[sX-LDA] tetragonal intermetallic LaPtAl3 (space group #107): electronic DOS in a window of about ±0.2 eV centered on the Fermi energy = 0.407 states/eV per atom